Calculated properties

Zr2AsSe6 in C2/m by r2SCAN+rVV10 → elastic constant (C11) 42.9 GPa, elastic constant (C12) 21.8 GPa, elastic constant (C13) 36.0 GPa, elastic constant (C22) 93.1 GPa, elastic constant (C23) 26.1 GPa, elastic constant (C33) 49.2 GPa
MnNi3Cu4 in C2/m by DFT-r2SCAN → elastic constant (C44) 68.8 GPa, elastic constant (C55) 59.4 GPa, elastic constant (C66) 62.9 GPa, elastic constant (C15) 25.6 GPa, elastic constant (C25) -13.0 GPa, elastic constant (C35) -12.4 GPa